TASK on r²SCAN geometries predicts that BAs:S (F-43m, N_S = 5.7×10²⁰ cm⁻³, 1.56% of As sites) (periodic array of neutral dopants, at the undoped r2SCAN lattice, no spin-orbit coupling) (remark: not checked against measurements) has a shift of the valence band edge on doping (aligned at the host's cores) of -0.045 eV, a spectral weight kept by the valence band edge of 99 %, a share of the valence band edge on S of 0.5 %, a shift of the conduction band edge on doping (aligned at the host's cores) of -0.079 eV, a spectral weight kept by the conduction band edge of 96 % and a share of the conduction band edge on S of 4.4 %.
TASK on r²SCAN geometries predicts that cubic ZnS (F-43m) doped with Al on 3.12% of the Zn sites (8.0×10²⁰ cm⁻³) (periodic array of neutral dopants, at the undoped r2SCAN lattice, no spin-orbit coupling) (remark: not checked against measurements) has a shift of the valence band edge on doping (aligned at the host's cores) of -0.072 eV, a spectral weight kept by the valence band edge of 97 %, a share of the valence band edge on Al of 0.1 %, a shift of the conduction band edge on doping (aligned at the host's cores) of -0.084 eV, a spectral weight kept by the conduction band edge of 100 % and a share of the conduction band edge on Al of 1.2 %.
HSE06 on r²SCAN geometries predicts that In2O3:S (Ia-3, [S] = 9.5×10²⁰ cm⁻³, 2.08% of O sites) (periodic array of neutral dopants, at the undoped r2SCAN lattice, no spin-orbit coupling) (remark: not checked against measurements) has a shift of the valence band edge on doping (aligned at the host's cores) of 0.003 eV, a spectral weight kept by the valence band edge of 95 %, a share of the valence band edge on S of 2.3 %, a shift of the conduction band edge on doping (aligned at the host's cores) of 0.082 eV, a spectral weight kept by the conduction band edge of 98 % and a share of the conduction band edge on S of 1.3 %.
LAK on r²SCAN geometries gives BP (F-43m) with S on 6.25% of the P sites (2.7×10²¹ cm⁻³) (periodic array of neutral dopants, at the undoped r2SCAN lattice, no spin-orbit coupling) (remark: not checked against measurements) a shift of the valence band edge on doping (aligned at the host's cores) of -0.161 eV, a spectral weight kept by the valence band edge of 98 %, a share of the valence band edge on S of 2.2 %, a shift of the conduction band edge on doping (aligned at the host's cores) of -0.155 eV, a spectral weight kept by the conduction band edge of 97 % and a share of the conduction band edge on S of 6.7 %.
HSE06 on r²SCAN geometries gives heavily yttrium-doped GaN (P63mc, 6.25% of the gallium replaced, 2.7×10²¹ dopant atoms/cm³) (periodic array of neutral dopants, at the undoped r2SCAN lattice, no spin-orbit coupling) (remark: not checked against measurements) a shift of the valence band edge on doping (aligned at the host's cores) of -0.094 eV, a spectral weight kept by the valence band edge of 93 %, a share of the valence band edge on Y of 1.5 %, a shift of the conduction band edge on doping (aligned at the host's cores) of 0.047 eV, a spectral weight kept by the conduction band edge of 93 % and a share of the conduction band edge on Y of 2.7 %.
HSE06 on r²SCAN geometries predicts that heavily tin-doped AlN (P63mc, 6.25% of the aluminum replaced, 3.0×10²¹ dopant atoms/cm³) (periodic array of neutral dopants, at the undoped r2SCAN lattice, no spin-orbit coupling) (remark: not checked against measurements) has a shift of the valence band edge on doping (aligned at the host's cores) of -0.035 eV, a spectral weight kept by the valence band edge of 88 %, a share of the valence band edge on Sn of 2.0 % and a spin splitting of the valence band edge (minority minus majority) of 0.113 eV.
TASK on r²SCAN geometries predicts that GaSb (F-43m) with Mg on 1.56% of the Ga sites (2.7×10²⁰ cm⁻³) (periodic array of neutral dopants, at the undoped r2SCAN+rVV10 lattice, no spin-orbit coupling) (remark: not checked against measurements) has a shift of the valence band edge on doping (aligned at the host's cores) of 0.031 eV, a spectral weight kept by the valence band edge of 98 %, a share of the valence band edge on Mg of 0.2 %, a shift of the conduction band edge on doping (aligned at the host's cores) of 0.028 eV, a spectral weight kept by the conduction band edge of 96 % and a share of the conduction band edge on Mg of 0.0 %.
TASK on r²SCAN geometries gives GaN (P63mc) with Al on 2.78% of the Ga sites (1.2×10²¹ cm⁻³) (periodic array of neutral dopants, at the undoped r2SCAN lattice, no spin-orbit coupling) (remark: not checked against measurements) a shift of the valence band edge on doping (aligned at the host's cores) of -0.021 eV, a spectral weight kept by the valence band edge of 99 %, a share of the valence band edge on Al of 0.2 %, a shift of the conduction band edge on doping (aligned at the host's cores) of 0.030 eV, a spectral weight kept by the conduction band edge of 100 % and a share of the conduction band edge on Al of 0.4 %.
HSE06 on r²SCAN geometries gives Zn2SnO4 (P4122) with F on 6.25% of the O sites (3.1×10²¹ cm⁻³) (periodic array of neutral dopants, site beside 3 Zn and 1 Sn, at the undoped r2SCAN lattice, site symmetry 1, no spin-orbit coupling) (remark: not checked against measurements; another form is close in energy, and other methods may prefer it) a shift of the valence band edge on doping (aligned at the host's cores) of -0.035 eV, a spectral weight kept by the valence band edge of 82 %, a share of the valence band edge on F of 0.0 %, a shift of the conduction band edge on doping (aligned at the host's cores) of -0.492 eV, a spectral weight kept by the conduction band edge of 98 % and a share of the conduction band edge on F of 1.7 %.
r2SCAN meta-GGA gives Be-doped InAlP2 (P-4m2, 3.12% of Al sites substituted, 3.4×10²⁰ cm⁻³) (ordered alloy, periodic array of neutral dopants, at the undoped r2SCAN lattice, no spin-orbit coupling) (remark: not checked against measurements) a shift of the valence band edge on doping (aligned at the host's cores) of 0.047 eV, a spectral weight kept by the valence band edge of 98 %, a share of the valence band edge on Be of 0.3 %, a shift of the conduction band edge on doping (aligned at the host's cores) of 0.033 eV, a spectral weight kept by the conduction band edge of 100 % and a share of the conduction band edge on Be of 0.2 %.
TASK on r²SCAN geometries predicts that W-doped Zn2SnO4 (P4122), 6.25% W_Zn, 1.5×10²¹ cm⁻³ (periodic array of neutral dopants, site beside 6 O, at the undoped r2SCAN lattice, site symmetry 2, no spin-orbit coupling) (remark: not checked against measurements) has a shift of the valence band edge on doping (aligned at the host's cores) of -0.096 eV, a spectral weight kept by the valence band edge of 85 %, a share of the valence band edge on W of 0.3 %, a spin splitting of the valence band edge (minority minus majority) of 0.020 eV, a shift of the conduction band edge on doping (aligned at the host's cores) of -0.064 eV and a spectral weight kept by the conduction band edge of 84 %.
LAK on r²SCAN+rVV10 geometries predicts that γ-InSe:P (R3m) with 6.25% of Se replaced by P (1.1 × 10^21 cm^-3) (bulk layered crystal, periodic array of neutral dopants, site beside 3 In (in its layer's lower half, along z), at the undoped r2SCAN+rVV10 lattice, site symmetry 3m, no spin-orbit coupling) (remark: not checked against measurements; another form is close in energy, and other methods may prefer it) has a shift of the valence band edge on doping (aligned at the host's cores) of 0.232 eV, a spectral weight kept by the valence band edge of 93 %, a share of the valence band edge on P of 10 %, a shift of the conduction band edge on doping (aligned at the host's cores) of 0.099 eV, a spectral weight kept by the conduction band edge of 95 % and a share of the conduction band edge on P of 1.5 %.
r2SCAN meta-GGA gives the R3m phase of InGaZnO4 with titanium impurities occupying 4% of the indium lattice sites (4.9×10²⁰ per cm³) (crystal with Ga and Zn in separate layers, periodic array of neutral dopants, at the undoped r2SCAN lattice, no spin-orbit coupling) (remark: not checked against measurements) a shift of the valence band edge on doping (aligned at the host's cores) of 0.005 eV, a spectral weight kept by the valence band edge of 99 %, a share of the valence band edge on Ti of 0.0 %, a shift of the conduction band edge on doping (aligned at the host's cores) of 0.016 eV, a spectral weight kept by the conduction band edge of 99 % and a share of the conduction band edge on Ti of 0.6 %.
r2SCAN meta-GGA predicts that GaP:Be (F-43m, N_Be = 7.7×10²⁰ cm⁻³, 3.12% of Ga sites) (periodic array of neutral dopants, at the undoped r2SCAN lattice, no spin-orbit coupling) (remark: not checked against measurements) has a shift of the valence band edge on doping (aligned at the host's cores) of 0.054 eV, a spectral weight kept by the valence band edge of 99 %, a share of the valence band edge on Be of 0.6 %, a shift of the conduction band edge on doping (aligned at the host's cores) of 0.056 eV, a spectral weight kept by the conduction band edge of 99 % and a share of the conduction band edge on Be of 0.5 %.
r2SCAN meta-GGA predicts that GaSb:C (F-43m, N_C = 2.7×10²⁰ cm⁻³, 1.56% of Ga sites) (periodic array of neutral dopants, at the undoped r2SCAN+rVV10 lattice, no spin-orbit coupling) (remark: not checked against measurements) has a shift of the valence band edge on doping (aligned at the host's cores) of -0.016 eV, a spectral weight kept by the valence band edge of 98 % and a share of the valence band edge on C of 0.3 %.
r2SCAN meta-GGA gives SiGe:Zn (F-43m, N_Zn = 7.3×10²⁰ cm⁻³, 3.12% of Ge sites) (ordered alloy, periodic array of neutral dopants, at the undoped r2SCAN lattice, no spin-orbit coupling) (remark: not checked against measurements) a shift of the valence band edge on doping (aligned at the host's cores) of 0.251 eV, a spectral weight kept by the valence band edge of 85 %, a share of the valence band edge on Zn of 6.6 %, a shift of the conduction band edge on doping (aligned at the host's cores) of 0.086 eV, a spectral weight kept by the conduction band edge of 98 % and a share of the conduction band edge on Zn of 0.8 %.
LAK on r²SCAN geometries predicts that SiGe (F-43m) with S on 6.25% of the Ge sites (1.5×10²¹ cm⁻³) (ordered alloy, periodic array of neutral dopants, at the undoped r2SCAN lattice, no spin-orbit coupling) (remark: not checked against measurements; its carriers are neither clearly free nor bound) has a shift of the valence band edge on doping (aligned at the host's cores) of -0.193 eV, a spectral weight kept by the valence band edge of 92 % and a share of the valence band edge on S of 2.6 %.
TASK on r²SCAN geometries gives InP (F-43m) with a substitutional aluminum concentration of 1.2×10²¹ cm⁻³ (6.25% of the indium sublattice) (periodic array of neutral dopants, at the undoped r2SCAN+rVV10 lattice, no spin-orbit coupling) (remark: not checked against measurements) a shift of the valence band edge on doping (aligned at the host's cores) of -0.049 eV, a spectral weight kept by the valence band edge of 97 %, a share of the valence band edge on Al of 0.6 %, a shift of the conduction band edge on doping (aligned at the host's cores) of 0.029 eV, a spectral weight kept by the conduction band edge of 100 % and a share of the conduction band edge on Al of 1.3 %.
TASK on r²SCAN geometries gives ZnSe (F-43m) with a substitutional iodine concentration of 1.4×10²¹ cm⁻³ (6.25% of the selenium sublattice) (periodic array of neutral dopants, at the undoped r2SCAN lattice, no spin-orbit coupling) (remark: not checked against measurements) a shift of the valence band edge on doping (aligned at the host's cores) of -0.080 eV, a spectral weight kept by the valence band edge of 96 %, a share of the valence band edge on I of 3.0 %, a shift of the conduction band edge on doping (aligned at the host's cores) of -0.100 eV, a spectral weight kept by the conduction band edge of 94 % and a share of the conduction band edge on I of 1.4 %.
LAK on r²SCAN geometries gives the R3m phase of InGaZnO4 with hydrogen impurities occupying 1% of the oxygen lattice sites (4.9×10²⁰ per cm³) (crystal with Ga and Zn in separate layers, periodic array of neutral dopants, site beside 1 Ga and 3 Zn, at the undoped r2SCAN lattice, no spin-orbit coupling) (remark: not checked against measurements) a shift of the valence band edge on doping (aligned at the host's cores) of -0.026 eV, a spectral weight kept by the valence band edge of 88 %, a share of the valence band edge on H of 0.0 %, a shift of the conduction band edge on doping (aligned at the host's cores) of 0.058 eV, a spectral weight kept by the conduction band edge of 97 % and a share of the conduction band edge on H of 0.8 %.
r²SCAN on r²SCAN+rVV10 geometries gives γ-InSe (R3m) doped with Si on 2% of the In sites (3.4×10²⁰ cm⁻³) (bulk layered crystal, periodic array of neutral dopants, site beside 3 Se and 1 In (in its layer's lower half, along z), at the undoped r2SCAN+rVV10 lattice, site symmetry 3m, no spin-orbit coupling) (remark: not checked against measurements; another form is close in energy, and other methods may prefer it) a shift of the valence band edge on doping (aligned at the host's cores) of -0.033 eV, a spectral weight kept by the valence band edge of 98 %, a share of the valence band edge on Si of 0.2 %, a shift of the conduction band edge on doping (aligned at the host's cores) of -0.057 eV, a spectral weight kept by the conduction band edge of 97 % and a share of the conduction band edge on Si of 1.3 %.
HSE06 on r²SCAN geometries predicts that InP (F-43m) with As on 3.12% of the P sites (6.1×10²⁰ cm⁻³) (periodic array of neutral dopants, at the undoped r2SCAN+rVV10 lattice, no spin-orbit coupling) (remark: not checked against measurements) has a shift of the valence band edge on doping (aligned at the host's cores) of 0.017 eV, a spectral weight kept by the valence band edge of 100 %, a share of the valence band edge on As of 3.1 %, a shift of the conduction band edge on doping (aligned at the host's cores) of 0.000 eV, a spectral weight kept by the conduction band edge of 100 % and a share of the conduction band edge on As of 1.4 %.
HSE06 on r²SCAN geometries predicts that carbon-doped GaAlAs2 (P-4m2) with [C_Ga] = 1.4×10²¹ cm⁻³ (12.5% of that sublattice) (ordered alloy, periodic array of neutral dopants, at the undoped r2SCAN lattice, no spin-orbit coupling) (remark: not checked against measurements; its carriers are neither clearly free nor bound) has a shift of the valence band edge on doping (aligned at the host's cores) of -0.012 eV, a spectral weight kept by the valence band edge of 93 % and a share of the valence band edge on C of 1.1 %.
LAK on r²SCAN geometries predicts that InAs:N (F-43m, N_N = 5.6×10²⁰ cm⁻³, 3.12% of As sites) (periodic array of neutral dopants, at the undoped r2SCAN+rVV10 lattice, no spin-orbit coupling) (remark: not checked against measurements) has a shift of the valence band edge on doping (aligned at the host's cores) of -0.024 eV, a spectral weight kept by the valence band edge of 96 %, a share of the valence band edge on N of 1.3 %, a shift of the conduction band edge on doping (aligned at the host's cores) of -0.350 eV, a spectral weight kept by the conduction band edge of 80 % and a share of the conduction band edge on N of 3.2 %.
HSE06 on r²SCAN geometries gives V-doped 4H-SiC (P6₃mc, 1.3×10²¹ cm⁻³, 2.78% of Si sites substituted) (periodic array of neutral dopants, site beside 4 C (quasi-cubic), at the undoped r2SCAN lattice, site symmetry m, no spin-orbit coupling) (remark: not checked against measurements; another form is close in energy, and other methods may prefer it) a shift of the valence band edge on doping (aligned at the host's cores) of -0.088 eV, a spectral weight kept by the valence band edge of 92 %, a share of the valence band edge on V of 1.3 %, a spin splitting of the valence band edge (minority minus majority) of 0.005 eV, a shift of the conduction band edge on doping (aligned at the host's cores) of -0.075 eV and a spectral weight kept by the conduction band edge of 80 %.
LAK on r²SCAN geometries predicts that rutile GeO2 (P42/mnm) with Ta on 4.17% of the Ge sites (1.5×10²¹ cm⁻³) (periodic array of neutral dopants, at the undoped r2SCAN lattice, no spin-orbit coupling) (remark: not checked against measurements) has a shift of the valence band edge on doping (aligned at the host's cores) of -0.022 eV, a spectral weight kept by the valence band edge of 99 %, a share of the valence band edge on Ta of 0.1 % and a spin splitting of the valence band edge (minority minus majority) of 0.000 eV.
LAK on r²SCAN geometries predicts that Mo_Sn-doped Zn2SnO4 (P4122) at 6.25% Sn-site occupancy, 7.7×10²⁰ cm⁻³ (periodic array of neutral dopants, at the undoped r2SCAN lattice, no spin-orbit coupling) (remark: not checked against measurements) has a shift of the valence band edge on doping (aligned at the host's cores) of -0.006 eV, a spectral weight kept by the valence band edge of 98 %, a share of the valence band edge on Mo of 0.2 %, a spin splitting of the valence band edge (minority minus majority) of 0.008 eV, a shift of the conduction band edge on doping (aligned at the host's cores) of 0.073 eV and a spectral weight kept by the conduction band edge of 97 %.
r2SCAN meta-GGA gives InSb:Te (F-43m, N_Te = 2.3×10²⁰ cm⁻³, 1.56% of Sb sites) (periodic array of neutral dopants, at the undoped r2SCAN+rVV10 lattice, no spin-orbit coupling) (remark: not checked against measurements) a shift of the valence band edge on doping (aligned at the host's cores) of -0.028 eV, a spectral weight kept by the valence band edge of 99 %, a share of the valence band edge on Te of 0.6 %, a shift of the conduction band edge on doping (aligned at the host's cores) of -0.036 eV, a spectral weight kept by the conduction band edge of 99 % and a share of the conduction band edge on Te of 0.7 %.
r2SCAN meta-GGA predicts that rutile GeO2 (P42/mnm) with Ta on 6.25% of the Ge sites (2.2×10²¹ cm⁻³) (periodic array of neutral dopants, at the undoped r2SCAN lattice, no spin-orbit coupling) (remark: not checked against measurements; dopant states pin the Fermi level, so the carrier count is an estimate) has a shift of the valence band edge on doping (aligned at the host's cores) of -0.049 eV, a spectral weight kept by the valence band edge of 99 %, a share of the valence band edge on Ta of 0.1 %, a spin splitting of the valence band edge (minority minus majority) of 0.000 eV, a shift of the conduction band edge on doping (aligned at the host's cores) of 0.258 eV and a spectral weight kept by the conduction band edge of 87 %.
TASK on r²SCAN geometries predicts that CdTe:Br (F-43m, N_Br = 2.3×10²⁰ cm⁻³, 1.56% of Te sites) (periodic array of neutral dopants, at the undoped r2SCAN+rVV10 lattice, no spin-orbit coupling) (remark: not checked against measurements) has a shift of the valence band edge on doping (aligned at the host's cores) of -0.025 eV, a spectral weight kept by the valence band edge of 96 %, a share of the valence band edge on Br of 0.1 %, a shift of the conduction band edge on doping (aligned at the host's cores) of -0.066 eV, a spectral weight kept by the conduction band edge of 98 % and a share of the conduction band edge on Br of 0.6 %.
r²SCAN on r²SCAN+rVV10 geometries gives 2H-MoTe2 (P63/mmc) with As on 1% of the Te sites (2.6×10²⁰ cm⁻³) (bulk layered crystal, periodic array of neutral dopants, at the undoped r2SCAN+rVV10 lattice, no spin-orbit coupling) (remark: not checked against measurements) a shift of the valence band edge on doping (aligned at the host's cores) of 0.060 eV, a spectral weight kept by the valence band edge of 84 %, a share of the valence band edge on As of 3.7 %, a spin splitting of the valence band edge (minority minus majority) of 0.014 eV, a shift of the conduction band edge on doping (aligned at the host's cores) of 0.014 eV and a spectral weight kept by the conduction band edge of 99 %.
TASK on r²SCAN geometries gives the R3m phase of InGaZnO4 with hafnium impurities occupying 4% of the indium lattice sites (4.9×10²⁰ per cm³) (crystal with Ga and Zn in separate layers, periodic array of neutral dopants, at the undoped r2SCAN lattice, site symmetry 3m, no spin-orbit coupling) (remark: not checked against measurements; another form is close in energy, and other methods may prefer it) a shift of the valence band edge on doping (aligned at the host's cores) of -0.006 eV, a spectral weight kept by the valence band edge of 100 %, a share of the valence band edge on Hf of 0.0 %, a shift of the conduction band edge on doping (aligned at the host's cores) of -0.005 eV, a spectral weight kept by the conduction band edge of 100 % and a share of the conduction band edge on Hf of 0.4 %.